harmonic transition-state theory on optB88-vdW//rev-vdW-DF2 run on H2_ad → 2 H_ad on Mo(110) with a preadsorbed F layer of 7.1 atoms nm⁻², 1.12 nm² cell (remark: the same calculation in rev-vdW-DF2 missed its lab check on clean surfaces' barriers; the layer rearranges into a higher form than its reference, and a lower one may exist; the saddle has no imaginary mode on a rigid slab; the saddle is mainly another motion than the bond's breaking) finished: log10 of the forward rate constant in s⁻¹ at 200 °C = 12.1, log10 of the forward rate constant in s⁻¹ at 300 °C = 12.3, log10 of the forward rate constant in s⁻¹ at 400 °C = 12.4
harmonic transition-state theory on optB88-vdW//rev-vdW-DF2 run on the reaction Ru(cyclo[C(CHCH3)CHCHCHCHCH])(CH2CHCHCH2)* → Ru(CH2CHCHCH2)* + cyclo[C(CHCH3)CHCHCHCHCH]* on Ru(10-11) (remark: the same calculation in rev-vdW-DF2 missed its lab check on barriers; a bond is so stretched that an adsorbate may be little more than its pieces; no saddle, and the path may rise further) finished: log10 of the forward rate constant in s⁻¹ at 200 °C = 11.3, log10 of the forward rate constant in s⁻¹ at 300 °C = 11.5, log10 of the forward rate constant in s⁻¹ at 400 °C = 11.7